Crystal	System	Theory	Lowest Wiberg bond order from Ni to the ligand's carboxyl O	Highest Wiberg bond order from Ni to the ligand's carboxyl O	Wiberg bond order from Ni to hydroxide	Lowest Wiberg bond order from Ni to water	Highest Wiberg bond order from Ni to water
[Ni(C3H2O4)(OH)(H2O)3]− in water	octahedral, triplet, ligand bound by 2 carboxyl O; ligand, in any protonation state: malonate	ωB97M-V/SMD//B3LYP-D4 with no outer waters	0.19	0.20	0.24	0.12	0.14